Simulation summary

We ran r2SCAN+rVV10 on BaTb2S4 (Pnma) and found that its electrons per atom (filled shells, Ba 5p) is 6.0, its band centre from the valence band top (filled shells, Ba 5p) is -11.94 eV, its electrons per atom (filled shells, Tb 5d) is 1.8, its electrons per atom (filled shells, S 3p) is 4.9 and its band centre from the valence band top (filled shells, S 3p) is -1.70 eV.
We ran r2SCAN on Ti₂NiPtAl₂ (P6̄m2, no. 187) and found that its mean Bader charge (Ti) is 1.23 e, its mean Bader charge (Ni) is -1.89 e, its mean Bader charge (Pt) is -3.30 e and its mean Bader charge (Al) is 1.36 e.
We ran r2SCAN+rVV10 on C₆H₁₂O (Pc, no. 7) and found that its electron mass (along b) is 1.1 m_e, its electron mass (at 22° from [10−1]) is 4.7 m_e and its electron mass (along [101]) is 7.8 m_e.
When K₂Cu₂ThS₄ (C2/m, no. 12) is calculated with r2SCAN, the electron density of states mass is 1.7 m_e, the effective density of conduction states at 300 K is 5.6e+19 per cm³, the distance to the next conduction band is 0.89 eV, the hole mass is 1.3 m_e, the hole density of states mass is 3.2 m_e and the effective density of valence states at 300 K is 1.5e+20 per cm³.
When BaYPdSe3 (Pnma) is calculated with r2SCAN+rVV10, the energy of formation is -1.78 eV per atom.
When Ta₂MnRu (P4/mmm, no. 123) is calculated with r2SCAN, the states at Fermi level with spin-orbit coupling is 0.68 per eV per atom and the cohesive energy with spin-orbit coupling is 6.33 eV/atom.
We ran r2SCAN+rVV10 shifted to the HSE06 gap on Tl2HfCl6 (Fm-3m) and found that its refractive index at long wavelengths is 1.98, its electronic permittivity is 3.93, its refractive index at 589 nm is 2.03, its Abbe number is 28, its onset of direct absorption at 1 per μm is 5.38 eV and its computed onset above band gap is 0.36 eV.
When ZrIrIn (Pnma, no. 62) is calculated with r2SCAN, the electrons per atom (filled shells, Zr 4d) is 2.9, the band centre from the Fermi level (filled shells, Zr 4d) is -2.60 eV, the electrons per atom (filled shells, Ir 5d) is 8.0, the band centre from the Fermi level (filled shells, Ir 5d) is -3.02 eV, the electrons per atom (filled shells, In 5s) is 1.1 and the band centre from the Fermi level (filled shells, In 5s) is -6.56 eV.